DFT results

With PBE, we obtain for hexagonal Y$_{2}$O$_{3}$ (space group P$\bar{3}$m1) (at 5 GPa) a directionally averaged hole effective mass (harmonic mean) of 0.885 m0.
Calculations on MoSeTe (space group P6$_{3}$mc) with rev-vdW-DF2 yield a directionally averaged hole effective mass (harmonic mean) of 1.158 m0, a Voigt–Reuss–Hill shear modulus of 33.80 GPa, a Young's modulus E in the Hill approximation of 81.45 GPa, a stiffness matrix element C11 of 149.9 GPa and a stiffness matrix element C12 of 35.37 GPa.
Calculations on Cu3BrI2 (space group Cc) with vdW-DF yield a directionally averaged hole effective mass (harmonic mean) of 0.596 m0, a Voigt–Reuss–Hill shear modulus of 7.05 GPa, a Young's modulus E in the Hill approximation of 19.93 GPa, a maximum zone-centre vibrational frequency of the computational cell of 149.2 cm⁻¹ and an energy per atom referenced to the Imm2 atomic arrangement of -0.207 meV/atom.
With LDA, we obtain for GaBN2 (space group P-4m2) a directionally averaged hole effective mass (harmonic mean) of 0.544 m0.